According to DFT (PBEsol), GaAlInP3 in P3m1, no. 156 has a density of 3.844 g/cm³, a mean distance to the nearest neighbour of 2.385 Å, a lattice constant a of 3.956 Å, a lattice constant c of 9.707 Å and a mean distance from the In site to its 4 nearest neighbours of 2.497 Å.
When Cu2ZnSnSe4 (I-4) is measured, the density is 5.643 g/cm³ (calculated from measured lattice parameters). According to r2SCAN meta-GGA, Cu2ZnSnSe4 in Amm2, no. 38 has a density of 5.618 g/cm³ and a mean distance to the nearest neighbour of 2.425 Å.
At the DFT (PBEsol) level, BaNbIr6Si4 in P6/mmm, no. 191 shows a density of 12.78 g/cm³, a mean distance to the nearest neighbour of 2.535 Å, a lattice constant a of 5.516 Å, a lattice constant c of 7.373 Å and a mean distance from the Nb site to its 20 nearest neighbours of 3.292 Å.
In the lab, TaC (Fm-3m) shows a density of 14.3 g/cm³ (298 K). According to DFT (PBEsol), WC-type TaC in P-6m2, no. 187 has a density of 14.12 g/cm³, a mean distance to the nearest neighbour of 2.258 Å, a lattice constant a of 3.027 Å, a lattice constant c of 2.859 Å and a mean distance from the C site to its 6 nearest neighbours of 2.258 Å.
Experiment gives unstrained NaH (Fm-3m) a density of 1.36 g/cm³ (298 K). At the DFT (PBE) level, NaH in Fm-3m (+1% biaxial strain in the (001) plane) shows a density of 1.388 g/cm³, a mean distance to the nearest neighbour of 2.405 Å, a shortest distance from Na to its first shell of neighbours of 2.405 Å, a longest distance from Na to its first shell of neighbours of 2.443 Å and a strain normal to the (001) plane of -0.581 %.
At the DFT (PBEsol) level, Lu4As3P in Pm-3m, no. 221 shows a density of 9.209 g/cm³, a mean distance to the nearest neighbour of 2.782 Å, a lattice constant a of 5.565 Å and a mean distance from the As site to its 6 nearest neighbours of 2.782 Å.
According to DFT (PBEsol), Hf2Co12P7 in P-6, no. 174 has a density of 9.109 g/cm³, a mean distance to the nearest neighbour of 2.210 Å, a lattice constant a of 8.799 Å, a lattice constant c of 3.482 Å and a mean distance from the Hf site to its first shell of neighbours of 2.838 Å.
In the lab, HfO2 (phase not stated) shows a density of 10.108 g/cm³ (X-ray diffraction). According to DFT (PBE), rutile HfO2 has a density of 9.181 g/cm³, a mean distance to the nearest neighbour of 2.095 Å, a lattice constant a of 4.860 Å, a lattice constant c of 3.224 Å and a mean distance from the Hf site to its 6 nearest neighbours of 2.096 Å.